First-principles data

Q: What does LC-ωPBE give for a Si dangling bond (backed by three O) near the interface of SiO2 on Si(110) (4.3 Å into the amorphous SiO2 from interface 2, total charge 0, reaction: Si• + HCl → Si-Cl + H) (remark: one path at one site in one model; the path dips below its end; not checked against measurements)?
A: The final-state energy on the reaction path, measured from the unreacted neutral dangling bond and isolated HCl is -0.04 eV.